{"formula": "tetragonal Hf2ZrInC", "sg": "P4/mmm", "case": "V(Hf) (q = 0) center, 30-site supercell", "xc": "r2SCAN", "DOS near E_F (about ±0.4 eV) [states/eV per atom]": 0.473}
{"formula": "trigonal In2Ga4AsSb5", "sg": "P3m1", "case": "Bi(Sb) center (site 3 of 5), on 1 of 15 sublattice sites", "xc": "PBEsol", "energy of substitution [eV]": 0.39}
{"formula": "orthorhombic Mn2SnS4", "sg": "Cmmm", "case": "N(S) center (5-fold site), on 1 of 16 sublattice sites", "xc": "r2SCAN", "remark": "doubtful", "total spin moment per cell [Bohr magnetons]": 0.068, "maximum site-projected spin moment [Bohr magnetons]": 4.386}
{"formula": "tetragonal NbW5Mo2", "sg": "I4/mmm", "case": "Ti(Nb) center, on 1 of 4 sublattice sites", "xc": "r2SCAN", "energy of substitution [eV]": -0.28}
{"formula": "orthorhombic TaNi2", "sg": "Fmmm", "xc": "HSE06", "DOS near E_F (about ±0.4 eV) [states/eV per atom]": 0.298}
{"formula": "monoclinic Hf2PtAu", "sg": "P21/m", "xc": "PBEsol", "cell volume per atom [Å^3/atom]": 18.9}
{"formula": "Sr2MgPt4Ga3", "sg": "P-4m2", "case": "neutral Pt-on-Ga antisite (8-fold site), 40-atom cell, from the pure elements", "xc": "HSE06", "remark": "doubtful: it includes the strain energy of another functional's geometry", "formation energy E_f [eV]": 0.27}
{"formula": "monoclinic KNaCdPbS4", "sg": "C2", "xc": "PBEsol", "remark": "doubtful: it relaxed to a cell whose proportions differ from the given one's by over 8%", "cell volume per atom [Å^3/atom]": 27.0}
{"formula": "monoclinic CaAs2", "sg": "P21/m", "xc": "N12-SX", "calculated occupied-unoccupied gap [eV]": 0.035}
{"formula": "cubic perovskite BaNbO3", "sg": "Pm-3m", "case": "Si substituting for Nb, 1 in 7", "xc": "r2SCAN", "energy of substitution [eV]": 1.91}
{"formula": "hexagonal Ni2AsSe2", "sg": "P63/mmc", "case": "free-standing 2D crystal, 1-layer slab", "xc": "SCAN+rVV10", "electron work function [eV]": 5.31}
{"formula": "andalusite-type Al2GeO5", "xc": "HSE06", "strong-absorption onset (α = 10 μm⁻¹) [eV]": 7.152, "optical reflectance for 589 nm light [%]": 5.864, "n(589 nm)": 1.639, "extinction coefficient at 589 nm": 0.000, "n(193 nm)": 1.863, "extinction coefficient at 193 nm": 0.044}
{"formula": "hexagonal Cd3Y3PtCu2", "sg": "P-62m", "xc": "rSCAN", "DOS near E_F (about ±0.4 eV) [states/eV per atom]": 0.764}
{"formula": "cubic GdCu2In", "sg": "Fm-3m", "case": "(1 1 0) surface plane, 9.3 Å thick film", "xc": "PBEsol+U", "magnetization M [μ_B/atom]": 1.84}
{"formula": "rhombohedral CdGaSbTe", "sg": "R3m", "case": "(11-20) surface plane, 4.4 Å thick film", "xc": "HSE06", "mean nearest-neighbor separation [Å]": 2.653, "distance between the top and bottom atomic planes of the slab [Å]": 2.784, "shortest interatomic distance d_min [Å]": 2.589}
{"formula": "cubic perovskite BaMoO3", "xc": "PBEsol+U", "DOS near E_F (about ±0.4 eV) [states/eV per atom]": 0.390}